First-principles data

Q: What does r²SCAN-D4//ωB97X-D3(BJ) give for the gas-phase dissociative electron attachment e⁻ + SiCl3(NHMe) → SiCl3 + NHMe⁻ (remark: not checked against measurements)?
A: The thermochemical threshold at 0 K is 3.83 eV.

Q: What does CCSD(T)//ωB97X-D3(BJ) give for the electron-induced heterolytic dissociation W(CO)(NO) → W(NO)⁻ + CO⁺ in the gas phase (remark: not checked against measurements; some of this molecule's thresholds have a large triples correction; spin-contaminated; a ground state's spin is unsure)?
A: The thermochemical threshold at 0 K is 13.68 eV.

Task: estimate the DFT (PBEsol) result for Ca/W co-doped tetragonal Hf0.5Zr0.5O2 (P42/nmc) with 6.25% Ca and 6.25% W on the cation sites (σ = 0, single SQS configuration, Hf14Zr14Ca2W2O64) (remark: the same calculation in r2SCAN+rVV10 missed its lab check; the tetragonal cell is distorted, and is tetragonal only on average).
Answer: total energy difference with respect to the polar Pca2_1 polymorph 10.1 meV per formula unit

Q: What does PBEsol ΔSCF on r²SCAN+rVV10 geometries give for a surface Ru atom (bonded to H, 6 Al and 4 Ru; level with the adsorbate-free surface's top heavy atom) beside reacted dicobalt hexacarbonyl tert-butylacetylene (split into C10H9Co2O4 (on Al and Ru), 2 × CO (on Ru) and H (on Ru)) on bare RuAl (110) substrate (surface concentration Γ = 1.00 nm⁻²) (remark: its lab check passed, but had no case like this; its calibration, in a metal, may not carry over; other products may be lower)?
A: The Ru 3d5/2 core-electron binding energy (CEBE) from EF on a scale anchored to one measured line is 278.58 eV.